Compound; Symmetry; Case; Method; Remark; Result
HfZrO4; Pc; W dopant on a Hf site paired with a Ga dopant on a Hf site, an ordered alloy, in its lowest form at each charge; DD-r2SCAN; not checked against measurements; "Ω_rel for q = -1 with EF at the valence-band maximum -3.1 Å3; trace of the relaxation volume tensor for q = -1, EF at the CBM -5.3 Å3"
gaseous As(NEt2)2(OH); -; name: bis(diethylamino)(hydroxy)arsine; ωB97M-V//ωB97X-D3(BJ); the ion is at best metastable; "As(4p) character of the attached electron's orbital at the anion's equilibrium geometry 64 %; N(2p) character of the attached electron's orbital at the anion's equilibrium geometry 18 %; O(2p) character of the attached electron's orbital at the anion's equilibrium geometry 9 %; root-mean-square radius of the excess electron's orbital at the optimized anion geometry 2.0 Å"
clean Si0.5Ge0.5(100)-p(2×2) with buckled dimers; -; "Si atom (in Cl5Si2; bonded to 2 Cl and Si, and to Ge of the surface) of reacted Si2Cl6 (split into Cl5Si2 (on Ge) and Cl (on Si)), coverage 0.82 per nm²"; r2SCAN ΔSCF on r2SCAN+rVV10 geometries; "not checked against measurements; one random arrangement of the alloy; other products may be lower"; "Si 2p3/2 core-level shift (CLS) from the line of Si with bonds to 3 Cl and to Si in gas-phase Si2Cl6 -2.51 eV; initial-state Si 2p3/2 CLS vs. Si with 3 Cl and one Si as nearest neighbors in Si2Cl6 vapor -0.50 eV; final-state contribution to the Si 2p3/2 core-level shift relative to Si bonded to 3 Cl and Si in gas-phase Si2Cl6 -2.01 eV"
hydroxylated α-cristobalite SiO2(101) (single silanols, 4.9 OH/nm²); -; "C atom (in C7H9Mn; bonded to 2 H and 2 C) of the adsorbed product of the step O-H* + Mn(EtCp)2 → O-Mn(EtCp)* + EtCpH, coverage 0.61 per nm²"; r2SCAN+rVV10; the product may have lower forms; "minimum bond distance r_min(C–H) 1.09 Å; distance from C to its farthest bonded H neighbor 1.10 Å; shortest C–C bond 1.50 Å; d_max(C–C) 1.53 Å; Δz above the uppermost heavy atom of the adsorbate-free surface 2.0 Å"
chlorinated rutile TiO2(110), with 2.6 terminal Cl and 2.6 bridging Cl per nm²; -; C atom (bonded to 2 H, O and C) of intact adsorbed EtOH, coverage 0.87 per nm²; r2SCAN ΔSCF on r2SCAN+rVV10 geometries; its lab check passed, but had no case like this; binding energy Eb of the carbon 1s level with respect to the vacuum level of the surface without adsorbates (calibrated to one measured line) 292.57 eV
rutile GeO2; P42/mnm; Ni dopant on a Ge site, net spin 1 μB at charge -1 and 2 μB at charge -2; DFT (r2SCAN); such values missed their lab check; emission bandwidth at 0 K for hole capture by a center of charge -2 0.59 eV
In-Zn-O in the amorphous phase (In:Zn at. ratio 1:3); -; O atom (bonded to 3 In and 1 Zn at 2.13 to 2.28 Å), defect-free, quenched sample 5; DFT (r2SCAN); "such values missed their lab check; a learned potential made the glass"; "C_Q (e²qQ/h) of ¹⁷O -2.81 MHz; asymmetry ηQ of the quadrupole coupling tensor 0.09"
In-Ga-O in the amorphous phase (In:Ga at. ratio 2:1); -; "O atom (of a hydroxyl; neighbours In at 2.26 Å (which has 6 O), In at 2.32 Å (6 O); H at 0.973 Å; 0.97 Å from the defect) at interstitial H (charge +1; as a hydroxyl; nearest metals In at 2.5 Å, Ga at 2.6 Å, In at 2.6 Å, Ga at 2.8 Å and In at 2.8 Å)"; r2SCAN with a full core hole; "such values missed their lab check; a learned potential made the glass"; "change in oxygen K-edge X-ray absorption onset energy from that of the same atom without the defect 1.54 eV; E_centroid(with defect) − E_centroid(without defect) for the same atom's O K-edge absorption 0.84 eV"
clean CoSi2(111) surface with Si–Co–Si trilayer termination; -; "Br atom (in Br3Ti; bonded to Ti) of reacted TiBr4 (split into Br3Ti (on Co and Si) and Br (on Co and Si)), coverage 0.91 per nm²"; r2SCAN+rVV10; other products may be lower; "bonded Br–Ti distance 2.40 Å; Δz above the uppermost heavy atom of the adsorbate-free surface 3.3 Å"
substitutionally S-doped Σ5 (210)[001] symmetric tilt GB in fcc Cu; -; one S atom per 0.14 nm² of boundary, pulled along its normal at 0 K with the lateral lattice held, 30-site bicrystal 3.6 Å across at its narrowest with boundaries 12 Å apart; DFT-PBEsol; not checked against measurements; last normal stress before it first gives way 7.5 GPa
cyclo-CH(CH3)CH2CH2CH2CH2 adsorbed on Rh(100); -; -; rev-vdW-DF2; this method missed its lab check; "energy of adsorption (negative = exothermic) -0.78 eV; formation energy ΔEf with respect to gaseous CH4 and H2 3.22 eV"
intermediate of the gas-phase ligand exchange Rh(acac)(cod) + SiH2Cl2 → RhH(cod) + SiHCl2OC(CH3)(CHC(CH3)(O)); -; "singlet, whose only reacting bonds are the old Rh-O and the new Rh-H, off the path; acac: acetylacetonate, cod: 1,5-cyclooctadiene"; ωB97X-D3(BJ); -; "r(Rh–O) of the scissile bond 2.04 Å; Mayer bond index of the Rh-O bond that the reaction cleaves 0.78; r(Si–H) of the scissile bond 2.45 Å; Mayer bond index of the Si-H bond that the reaction cleaves 0.09; Rh–H separation for the bond created by the reaction 1.54 Å; Rh-H Mayer bond order (bond formed by the reaction) 0.81"